Calculated properties

Within r2SCAN meta-GGA, CaY5Mg6 intermetallic (Immm) is found to have a ρλ along the worst axis of 22.6 ×10⁻¹⁶ Ω m² and a transport spin polarization of 1 %.